DFT results

Compound & Space group & Case & Functional & Remark & Result \\
\hline
hydroxylated monoclinic HfO2(-111), with 2.3 terminal OH and 2.3 bridging OH per nm² & - & F atom (bonded to Hf of the surface; accepting an H bond from O) of reacted XeF2 (split into Xe (on Hf) and 2 × F (on Hf)), coverage 0.76 per nm² & HSE06 ΔSCF on r2SCAN+rVV10 geometries & not checked against measurements; other products may be lower & F 1s core-level shift (CLS) from the line of F bound to Xe in gas-phase XeF$_2$ -1.57 eV \\
SiCl$_4$ adsorbed on α-cristobalite SiO$_2$(101) with 4.9 Cl per nm² & - & undissociated, 0.61 molecules/nm² & rev-vdW-DF2//r2SCAN+rVV10 & not checked against measurements & E$_{slab}$+ads − E$_{slab}$ − E$_{ads}$,free -0.28 eV \\
atomic H adsorbed on bare Nb(110) & - & coverage 0.81 per nm² & vdW-DF2 & the same calculation in r2SCAN+rVV10 missed its lab check & E$_{slab}$+ads − E$_{slab}$ − E$_{ads}$,free -3.20 eV; ΔE$_{ads}$ relative to ½ H$_2$(g) -0.75 eV \\
H-covered Ge(111) & - & reaction H(g) + H* → H2(g) (abstraction by a radical) at a surface Ge atom, 1.25 nm² cell & r2SCAN+rVV10 & - & zero-point correction to ΔE$_{rxn}$, from the separated reactants to the separated products 0.07 eV \\
bixbyite indium(III) oxide & - & vacancy on the oxygen sublattice, q = +1, S = 1/2, approximately C1 symmetry & HSE06 & probably depends on the cell's size & N↑ − N↓ summed over all In atoms 0.50 electrons; N↑ − N↓ summed over all O atoms 0.50 electrons \\
aluminum & Fm-3m, no. 225 & Ca_Al at the (111) intrinsic stacking fault, referenced to the corresponding site in the bulk crystal & r2SCAN (VASP) & not checked against measurements & site energy at 1.2 Å from the fault center (hexagonal stacking) -0.255 eV; site energy at 3.5 Å from the fault center (cubic stacking) -0.166 eV; site energy at 5.8 Å from the fault center (cubic stacking) 0.042 eV; site energy at 10.4 Å from the fault center (cubic stacking) -0.001 eV \\
dissociation of adsorbed CHCO into adsorbed CHC and O on W(110) & - & - & rev-vdW-DF2 & - & C–O distance in the transition state, breaking bond 1.60 Å; ν‡ (magnitude of the imaginary frequency, fixed slab) 352 1/cm; transition-state net Bader charge of the adsorbate -1.83 e; ZPE(TS) − ZPE(reactant state) -0.06 eV \\
pseudomorphic Al on bare TiN(111), ending in Ti & - & - & r2SCAN+rVV10 & - & film strain from lattice mismatch, own FCC (111) reference (+ = tensile, − = compressive) 5.9 % \\